Pt4SiGe3 (Pm, monoclinic), +3% biaxial strain in (100), no Poisson relaxation
functional: r2SCAN meta-GGA
calculated band gap: 0.0 eV